Simulation summary

formula; case; theory; remark; result
bilayer of α-In2Se3-type Ga2Se3 (fourfold side down) sliding from AbBcA BaAcB to AbBcA CbBaC stacking; stacking listed bottom to top, anions in uppercase; rev-vdW-DF2; "not checked against measurements; rough, as the gap is nearly or fully closed; sensitive to the choice of valence shells; a change to the β form may be easier than sliding"; "sliding barrier (out of AbBcA BaAcB stacking) 16.73 meV per unit cell; sliding barrier per area (out of AbBcA BaAcB stacking) 1.332 meV/Å²; sliding barrier (out of AbBcA CbBaC stacking) 16.18 meV per unit cell"
α-In2Se3 bilayer with inward-facing fourfold-coordinated sides along the AcBbA BcCaB → AcBbA CaAbC sliding path; strain: -4% biaxial, stacking order: bottom → top, anions: uppercase; rev-vdW-DF2; "not checked against measurements; a layer's own planes slip at some shifts, so it may keep its form only by symmetry; sensitive to the choice of valence shells; a change to the β form may be easier than sliding"; "sliding barrier 15.87 meV per unit cell; sliding barrier per area 1.208 meV/Å²"
bilayer of α-In2Se3-type Ga2S3 (fourfold side down) sliding from AbBcA BaAcB to AbBcA CbBaC stacking; stacking listed bottom to top, anions in uppercase; rev-vdW-DF2; "not checked against measurements; sensitive to the choice of valence shells; a change to the β form may be easier than sliding"; "sliding barrier (out of AbBcA BaAcB stacking) 15.64 meV per unit cell; sliding barrier per area (out of AbBcA BaAcB stacking) 1.381 meV/Å²; sliding barrier (out of AbBcA CbBaC stacking) 13.78 meV per unit cell"